Ra3SrTe4 (Cmmm) was studied in PET-MAD-S 1.6 (machine-learned potential), where its B0 equals 26 GPa. ZrInSeS (R3m, no. 160) was studied in PBEsol, where its B0 equals 43 GPa. NbW4 (I4/m, no. 87) was studied in HSE06, where its B0 equals 298 GPa. Within MACE-MPA-0 (machine-learned potential), ZnAlPO (Pca2_1, no. 29) is found to have a B0 of 104 GPa. Within r²SCAN, CeZn2GaAl (Imm2, no. 44) is found to have a B0 of 80 GPa. Ni3InC (Pm-3m, no. 221) was studied in PBEsol, where its B0 equals 213 GPa. MgHgBe2Te4 (P3m1, no. 156) was studied in PBEsol, where its B0 equals 46 GPa. ZrCo3B (Pm-3m, no. 221) was studied in HSE06, where its B0 equals 239 GPa. In3Al2P4Sb (Imm2, no. 44) was studied in PBEsol, where its B0 equals 67 GPa. Within PET-OMat-S (machine-learned potential), VPdGeSi (Pmn2_1, no. 31) is found to have a B0 of 125 GPa. Within SevenNet-0 (machine-learned potential), Ba2Sr4ZrO8 (I4/mmm) is found to have a B0 of 83 GPa. TiHfZr2 (Cmmm) was studied in PET-MAD-S 1.6 (machine-learned potential), where its B0 equals 77 GPa. CaPdZnGa2 (I-4m2) was studied in PET-OMat-S (machine-learned potential), where its B0 equals 66 GPa. MgB2O4 (Cccm) was studied in PBEsol, where its B0 equals 134 GPa. Within PBEsol, Pt4Pb (I4/m, no. 87) is found to have a B0 of 209 GPa. TiWMoSi6 (Fmm2) was studied in PBEsol, where its B0 equals 199 GPa.